| Compound | Space group | System | Theory | Average electron effective mass [m_e] |
|---|---|---|---|---|
| CaH₄ZnO₄ | - | nanosheet, ε_biax = +0.5% in plane | rev-vdW-DF2 | 0.47 |
| LiAsSe₂ | C2/m | - | r²SCAN+D3(BJ) | 0.41 |
| ordered GaSe₀.₈₇₅S₀.₁₂₅ | Pm | - | LDA | 0.12 |
| Li₅PS₄Cl₂ | Amm2 | uniaxial [010] strain of +1.5%, laterally clamped | TPSS | 1.24 |
| ordered GeS₀.₅Se₀.₅ | Pmn2₁ | - | LDA | 0.28 |
| high-temperature clinoenstatite (MgSiO₃) | - | (010) plane strained biaxially by -0.5% | PBE | 0.41 |
| CsCl-type CsBr | Pm-3m | - | PBEsol | 0.30 |
| LaCN2Cl | P21/m | +3% biaxial strain in the (001) plane | optB88-vdW | 3.04 |